Within RPBE on rescaled PBEsol geometries, the solute element Sb at the (111)-oriented free surface of Cu (copper) (space group Fm-3m) (unreconstructed, with the B step (close-packed, with a triangular microfacet), on the vicinal (332) surface with terraces 11.7 Å wide, one Sb per 7.6 Å of step, relative to Sb in place of a top-layer Cu atom in the terrace's middle) (remark: not checked against measurements; sensitive to the k-mesh) is found to have a site energy (in place of a step-edge Cu atom) of -0.38 eV, a site energy (in place of a top-layer Cu atom at the step's foot) of 0.87 eV, a site energy (attached to the step as an adatom, with the extra Cu atom at the bulk's energy) of -0.13 eV and a site energy (as an adatom on the terrace, with the extra Cu atom at the bulk's energy) of 0.44 eV.